Computed values

We ran r2SCAN on HSE06 geometries on an oxygen–aluminum divacancy in theta-Al2O3 (charge 0, spin 1/2, on the Al site with 4 O at a mean 1.77 Å and the O site with 3 Al at a mean 1.83 Å, about Cs symmetry, nucleus: Al with 6 O at 1.88 to 1.96 Å, part of the defect, 3.6 Å from the atom with the most spin) and found that its quadrupole coupling eQVzz/h of ²⁷Al is 6.12 MHz and its net spin on the atom (in its Voronoi cell) is -0.001 electrons. When a substitutional C impurity at the N site in AlN (charge +1, spin 1, about C1 symmetry, nucleus: Al with 3 N at 1.86 to 1.89 Å and 1 C at 1.97 Å, 1.97 Å from the atom with the most spin) is calculated with r2SCAN on HSE06 geometries (remark: the sign means little, as η is near 1), the quadrupole coupling eQVzz/h of ²⁷Al is -2.85 MHz.